Crystal	Space group	Case	Theory	E_surf [J m-2]
plutonium monosilicide	Pnma, #62	(1 1 1) facet	r2SCAN meta-GGA	1.27
ScPtZn2	Pmmn	(001) surface	r2SCAN meta-GGA	1.39